Simulation summary

## cation–anion codoped Pca2₁ ZrO<sub>2</sub> (Y on 12.5% of cation sites, F on 6.25% of anion sites), σ = 0, Zr<sub>28</sub>Y<sub>4</sub>O<sub>60</sub>F<sub>4</sub> SQS (one configuration), homogeneous P reversal through Pbcm, O anions traversing the metal planes
PBEsol results
remark: not checked against measurements
polarization switching barrier: 130.8 meV per formula unit
end-point energy difference of the switching path (final minus initial) at fixed dopant arrangement: 1.8 meV per formula unit
spontaneous polarization P<sub>s</sub> (half the switched charge along c): 63.1 μC cm⁻²

## orthorhombic Pca2₁ Hf<sub>0.5</sub>Zr<sub>0.5</sub>O<sub>2</sub>, ε = +3% (biaxial), (001) film, Hf<sub>16</sub>Zr<sub>16</sub>O<sub>64</sub> SQS supercell, uniform P reversal, oxygen moving across the cation planes via a Pbcm structure
LDA results
remark: not checked against measurements
polarization switching barrier: 139.6 meV per formula unit
spontaneous polarization P<sub>s</sub> (half the switched charge along c): 69.7 μC cm⁻²

## polar orthorhombic ZrO<sub>2</sub> whose cation sites are 6.25% Al and 3.12% Ce, with 1.56% of the O sites vacant to compensate, stress-free boundary conditions, one quasirandom Zr<sub>29</sub>Al<sub>2</sub>CeO<sub>63</sub> simulation cell, whole-cell polarization switching that swaps polar and spacer layers
PBEsol results
remark: not checked against measurements
polarization switching barrier: 29.9 meV per formula unit
end-point energy difference of the switching path (final minus initial) at fixed dopant arrangement: 16.7 meV per formula unit
spontaneous polarization P<sub>s</sub> (half the switched charge along c): 45.5 μC cm⁻²

## polar orthorhombic (Pca21) HfO2 with La on 12.5% of the cation sites, Ce on 6.25% of the cation sites and compensating vacancies on 3.12% of the O sites, stress-free, one quasi-random Hf26La4Ce2O62 cell, uniform polarization reversal with the polar and spacer layers swapping roles
HSE06 on r2SCAN+rVV10 geometries results
remark: not checked against measurements; the polar phase is strongly distorted
polarization switching barrier: 29.9 meV per formula unit

## polar orthorhombic (Pca21) HfO2 with Ba on 3.12% of the cation sites and compensating vacancies on 1.56% of the O sites, (111) film at +2% biaxial strain, one quasi-random Hf31BaO63 cell, uniform polarization reversal with the polar and spacer layers swapping roles
r2SCAN results
remark: not checked against measurements
polarization switching barrier: 44.2 meV per formula unit
end-point energy difference of the switching path (final minus initial) at fixed dopant arrangement: 16.7 meV per formula unit
spontaneous polarization P<sub>s</sub> (half the switched charge along c): 42.1 μC cm⁻²

## polar orthorhombic Hf<sub>0.5</sub>Zr<sub>0.5</sub>O<sub>2</sub> with Ce substituting for 6.25% of the cations, Hf<sub>15</sub>Zr<sub>15</sub>Ce<sub>2</sub>O<sub>64</sub> SQS (one configuration), (001) film strained biaxially by -1%, collective polarization reversal, o-t-o path
r2SCAN results
remark: not checked against measurements
polarization switching barrier: 52.1 meV per formula unit
end-point energy difference of the switching path (final minus initial) at fixed dopant arrangement: 2.8 meV per formula unit
spontaneous polarization P<sub>s</sub> (half the switched charge along c): 52.6 μC cm⁻²

## polar orthorhombic HfO<sub>2</sub> with Zr substituting for 75% of the cations, stress-free boundary conditions, one quasirandom Zr<sub>24</sub>Hf<sub>8</sub>O<sub>64</sub> simulation cell, whole-cell polarization switching that swaps polar and spacer layers
r2SCAN+rVV10 results
remark: not checked against measurements; another path to the same state is lower
polarization switching barrier: 103.1 meV per formula unit

## wurtzite-structure Al<sub>0.67</sub>Sc<sub>0.33</sub>N with 8.33% of its cation sites occupied by Y, (0001)-oriented film at +3% epitaxial strain, biaxial, one Al<sub>28</sub>Sc<sub>16</sub>Y<sub>4</sub>N<sub>48</sub> special quasirandom structure, uniform switching through the hexagonal layered (h-BN-type) phase
r2SCAN+rVV10 results
remark: not checked against measurements
polarization switching barrier: 76.4 meV per formula unit
end-point energy difference of the switching path (final minus initial) at fixed dopant arrangement: 2.9 meV per formula unit

## ZrO<sub>2</sub> (polar orthorhombic Pca2₁) doped with Sr on 3.12% of the cation sublattice and charge-balanced by vacancies on 1.56% of O sites, Zr<sub>31</sub>SrO<sub>63</sub> SQS (one configuration), (001) film strained biaxially by 0%, collective polarization reversal, o-t-o path
HSE06 on r2SCAN+rVV10 geometries results
remark: not checked against measurements
polarization switching barrier: 35.5 meV per formula unit

## Hf<sub>0.5</sub>Zr<sub>0.5</sub>O<sub>2</sub> (polar orthorhombic Pca2₁) doped with Pb on 6.25% of the cation sublattice and charge-balanced by vacancies on 3.12% of O sites, σ = 0, Hf<sub>15</sub>Zr<sub>15</sub>Pb<sub>2</sub>O<sub>62</sub> SQS (one configuration), homogeneous P reversal through Pbcm, O anions traversing the metal planes
r2SCAN results
remark: not checked against measurements
polarization switching barrier: 141.7 meV per formula unit
end-point energy difference of the switching path (final minus initial) at fixed dopant arrangement: 1.4 meV per formula unit
spontaneous polarization P<sub>s</sub> (half the switched charge along c): 65.0 μC cm⁻²

## wurtzite-structure AlN with 8.33% of its cation sites occupied by In, (0001) film, biaxial strain ε = 0%, one Al<sub>44</sub>In<sub>4</sub>N<sub>48</sub> quasirandom cell, lowest-lying unconstrained +P to −P path found, 48 f.u.
PBEsol results
remark: not checked against measurements
polarization switching barrier: 91.6 meV per formula unit

## wurtzite-structure AlN with 8.33% of its cation sites occupied by Sc, (0001) film, biaxial strain ε = -1%, one Al<sub>44</sub>Sc<sub>4</sub>N<sub>48</sub> quasirandom cell, lowest-lying unconstrained +P to −P path found, 48 f.u.
HSE06 on r2SCAN+rVV10 geometries results
remark: not checked against measurements
polarization switching barrier: 82.6 meV per formula unit

## HfO<sub>2</sub> (polar orthorhombic Pca2₁) doped with Ca on 3.12% of the cation sublattice and charge-balanced by vacancies on 1.56% of O sites, (111) film, biaxial strain ε = -1%, one Hf<sub>31</sub>CaO<sub>63</sub> quasirandom cell, lowest-lying unconstrained +P to −P path found, 32 f.u.
PBEsol results
remark: not checked against measurements
polarization switching barrier: 37.3 meV per formula unit

## (Mg, Zr)-codoped w-GaN with Mg on 4.17% and Zr on 4.17% of cation sites, cell relaxed to zero stress, single Ga<sub>44</sub>Mg<sub>2</sub>Zr<sub>2</sub>N<sub>48</sub> SQS, all units switched together via the layered hexagonal phase
HSE06 on r2SCAN+rVV10 geometries results
remark: not checked against measurements
polarization switching barrier: 415.7 meV per formula unit

## polar orthorhombic Hf<sub>0.25</sub>Zr<sub>0.75</sub>O<sub>2</sub> with Ce substituting for 6.25% of the cations, stress-free, single Zr<sub>23</sub>Hf<sub>7</sub>Ce<sub>2</sub>O<sub>64</sub> special quasirandom structure, lowest-barrier path found without constraints for polarization reversal in 32 formula units
r2SCAN+rVV10 results
remark: not checked against measurements; its saddle is one of uniform reversal
polarization switching barrier: 38.9 meV per formula unit

## polar orthorhombic HfO<sub>2</sub> with Ce substituting for 6.25% of the cations, (111) epitaxial film, biaxial strain of +3%, alloy modelled by one Hf<sub>30</sub>Ce<sub>2</sub>O<sub>64</sub> SQS, spatially uniform switching where the spacer layers turn polar and the polar layers turn into spacers
r2SCAN+rVV10 results
remark: not checked against measurements
polarization switching barrier: 40.5 meV per formula unit
end-point energy difference of the switching path (final minus initial) at fixed dopant arrangement: 0.0 meV per formula unit
spontaneous polarization P<sub>s</sub> (half the switched charge along c): 42.6 μC cm⁻²
out-of-plane spontaneous polarisation: 24.0 μC cm⁻²

## ferroelectric orthorhombic phase of ZrO<sub>2</sub> with 12.5% Ge on cation sites, the dopants in a cluster of adjacent sites, polarization flipped uniformly in a stress-free Zr<sub>28</sub>Ge<sub>4</sub>O<sub>64</sub> cell, Pbcm route with oxygen moving to the other side of the cation planes
r2SCAN+rVV10 results
remark: not checked against measurements
polarization switching barrier: 170.4 meV per formula unit
end-point energy difference of the switching path (final minus initial) at fixed dopant arrangement: -0.1 meV per formula unit
spontaneous polarization P<sub>s</sub> (half the switched charge along c): 83.8 μC cm⁻²

## wurtzite-structure GaN with 25% of its cation sites occupied by Sc, (0001)-oriented film at +3% epitaxial strain, biaxial, one Ga<sub>36</sub>Sc<sub>12</sub>N<sub>48</sub> special quasirandom structure, uniform switching through the hexagonal layered (h-BN-type) phase
r2SCAN results
remark: not checked against measurements
polarization switching barrier: 245.3 meV per formula unit
end-point energy difference of the switching path (final minus initial) at fixed dopant arrangement: 2.6 meV per formula unit

## polar orthorhombic (Pca21) Hf0.5Zr0.5O2 with Ca on 3.12% of the cation sites and compensating vacancies on 1.56% of the O sites, (001) film at -2% biaxial strain, one quasi-random Zr16Hf15CaO63 cell, uniform polarization reversal with oxygen crossing the cation planes, through Pbcm
r2SCAN results
remark: not checked against measurements
polarization switching barrier: 142.9 meV per formula unit
end-point energy difference of the switching path (final minus initial) at fixed dopant arrangement: 0.9 meV per formula unit
spontaneous polarization P<sub>s</sub> (half the switched charge along c): 65.6 μC cm⁻²

## wurtzite-structure AlN with 16.7% of its cation sites occupied by La, (0001) film, biaxial strain ε = +1%, one Al<sub>40</sub>La<sub>8</sub>N<sub>48</sub> quasirandom cell, lowest-lying unconstrained +P to −P path found, 48 f.u.
r2SCAN+rVV10 results
remark: not checked against measurements
polarization switching barrier: 46.2 meV per formula unit

## (Ca, Ta)-codoped w-AlN with Ca on 25% and Ta on 12.5% of cation sites, cell relaxed to zero stress, single Al<sub>30</sub>Ca<sub>12</sub>Ta<sub>6</sub>N<sub>48</sub> SQS, all units switched together via the layered hexagonal phase
PBEsol results
remark: not checked against measurements
polarization switching barrier: 121.9 meV per formula unit
end-point energy difference of the switching path (final minus initial) at fixed dopant arrangement: 19.2 meV per formula unit
spontaneous polarization P<sub>s</sub> (half the switched charge along c): 113.6 μC cm⁻²

## orthorhombic Pca2₁ HfO<sub>2</sub>, (001)-oriented film under 0% epitaxial (biaxial) strain, coherent polarization switching through the tetragonal phase
PBEsol results
remark: not checked against measurements
polarization switching barrier: 82.9 meV per formula unit
spontaneous polarization P<sub>s</sub> (half the switched charge along c): 54.4 μC cm⁻²

## ZrO<sub>2</sub> (polar orthorhombic Pca2₁) doped with Mn on 3.12% of the cation sublattice and charge-balanced by vacancies on 1.56% of O sites, stress-free boundary conditions, one quasirandom Zr<sub>31</sub>MnO<sub>63</sub> simulation cell, whole-cell polarization switching that swaps polar and spacer layers
LDA results
remark: not checked against measurements
polarization switching barrier: 39.9 meV per formula unit
end-point energy difference of the switching path (final minus initial) at fixed dopant arrangement: 19.7 meV per formula unit
spontaneous polarization P<sub>s</sub> (half the switched charge along c): 53.0 μC cm⁻²

## wurtzite-structure AlN with 33.3% of its cation sites occupied by Y, stress-free, single Al<sub>32</sub>Y<sub>16</sub>N<sub>48</sub> special quasirandom structure, lowest-barrier path found without constraints for polarization reversal in 48 formula units
r2SCAN results
remark: not checked against measurements
polarization switching barrier: 23.8 meV per formula unit

## cation–anion codoped Pca2₁ HfO<sub>2</sub> (La on 6.25% of cation sites, F on 3.12% of anion sites), stress-free boundary conditions, one quasirandom Hf<sub>30</sub>La<sub>2</sub>O<sub>62</sub>F<sub>2</sub> simulation cell, whole-cell polarization switching that swaps polar and spacer layers
HSE06 on r2SCAN+rVV10 geometries results
remark: not checked against measurements; may be too low, as this method's own top may lie elsewhere
polarization switching barrier: 42.2 meV per formula unit

## ZrO<sub>2</sub> (polar orthorhombic Pca2₁) doped with Ni on 6.25% of the cation sublattice and charge-balanced by vacancies on 3.12% of O sites, stress-free, single Zr<sub>30</sub>Ni<sub>2</sub>O<sub>62</sub> special quasirandom structure, lowest-barrier path found without constraints for polarization reversal in 32 formula units
LDA results
remark: not checked against measurements
polarization switching barrier: 12.9 meV per formula unit

## wurtzite-structure AlN with 16.7% of its cation sites occupied by Sc, (0001) film, biaxial strain ε = -1%, one Al<sub>40</sub>Sc<sub>8</sub>N<sub>48</sub> quasirandom cell, lowest-lying unconstrained +P to −P path found, 48 f.u.
r2SCAN+rVV10 results
remark: not checked against measurements
polarization switching barrier: 83.2 meV per formula unit

## polar orthorhombic (Pca21) Hf0.5Zr0.5O2 with Ga on 6.25% of the cation sites and compensating vacancies on 1.56% of the O sites, (111) film at -1% biaxial strain, one quasi-random Hf15Zr15Ga2O63 cell, uniform polarization reversal with the polar and spacer layers swapping roles
PBEsol results
remark: not checked against measurements
polarization switching barrier: 33.2 meV per formula unit
end-point energy difference of the switching path (final minus initial) at fixed dopant arrangement: 17.0 meV per formula unit
spontaneous polarization P<sub>s</sub> (half the switched charge along c): 44.9 μC cm⁻²

## polar orthorhombic (Pca21) Hf0.5Zr0.5O2 with Al on 6.25% of the cation sites, Sc on 6.25% of the cation sites and compensating vacancies on 3.12% of the O sites, stress-free, one quasi-random Hf14Zr14Al2Sc2O62 cell, uniform polarization reversal with oxygen crossing the cation planes, through Pbcm
r2SCAN+rVV10 results
remark: not checked against measurements; a more distorted form of the stress-free polar phase is lower
polarization switching barrier: 133.7 meV per formula unit
end-point energy difference of the switching path (final minus initial) at fixed dopant arrangement: 13.5 meV per formula unit
spontaneous polarization P<sub>s</sub> (half the switched charge along c): 74.0 μC cm⁻²

## wurtzite Al0.75Sc0.25N with Y on 8.33% of the cation sites, (0001) film at -1% biaxial strain, one quasi-random Al32Sc12Y4N48 cell, lowest unconstrained path found for polarization reversal in 48 formula units
HSE06 on r2SCAN+rVV10 geometries results
remark: not checked against measurements
polarization switching barrier: 62.1 meV per formula unit

## wurtzite AlN with Gd on 33.3% of the cation sites, (0001) film at -1% biaxial strain, one quasi-random Al32Gd16N48 cell, lowest unconstrained path found for polarization reversal in 48 formula units
PBEsol results
remark: not checked against measurements
polarization switching barrier: 23.5 meV per formula unit

## wurtzite-structure Al<sub>0.67</sub>Sc<sub>0.33</sub>N with 4.17% of its cation sites occupied by Gd, stress-free, single Al<sub>30</sub>Sc<sub>16</sub>Gd<sub>2</sub>N<sub>48</sub> special quasirandom structure, lowest-barrier path found without constraints for polarization reversal in 48 formula units
r2SCAN results
remark: not checked against measurements
polarization switching barrier: 61.9 meV per formula unit